crystal  symmetry  method  formation energy [eV per atom]
EuGeN2  P3m1  PET-OMat-S (machine-learned potential)  -0.3